DFT results

r2SCAN with hybrid band edges run on a-Ba₂Y₂O₅/4H-SiC interface (remark: a learned potential made the glass) finished: valence band offset of 4H-SiC with respect to Ba₂Y₂O₅ = 1.88 eV
r2SCAN with hybrid band edges run on a-Al₀.₅Zn₀.₅O₀.₇₆N₀.₃₃/GaN interface (remark: a learned potential made the glass) finished: valence band offset of GaN with respect to Al₀.₅Zn₀.₅O₀.₇₆N₀.₃₃ = 0.00300 eV
r2SCAN with HSE06 band edges run on AlMg/a-ZrO₂ gate stack (remark: a learned potential made the glass; doubtful) finished: hole Schottky barrier = 4.33 eV
r2SCAN with HSE06 band edges run on NbPt/a-HfSiO₄ gate stack (remark: a learned potential made the glass; doubtful) finished: hole Schottky barrier = 4.54 eV
r2SCAN with hybrid band edges run on a-LaTaO₄/GaN interface (remark: a learned potential made the glass) finished: valence band offset of GaN with respect to LaTaO₄ = 0.960 eV
r2SCAN with HSE06 band edges run on AlTi/a-HfSiO₄ gate stack (remark: a learned potential made the glass; doubtful) finished: hole Schottky barrier = 4.81 eV
r2SCAN+rVV10 with HSE06 band edges run on film of hexagonal Ru (101̄0) on tetragonal Pb₂ZrTiO₆ (110) [perovskite (100)] (remark: this method failed a lab check: a barrier's change between two metals on one substrate) finished: hole Schottky barrier = 1.97 eV
r2SCAN with HSE06 band edges run on AlFe/a-HfO₂ gate stack (remark: a learned potential made the glass; doubtful) finished: hole Schottky barrier = 4.36 eV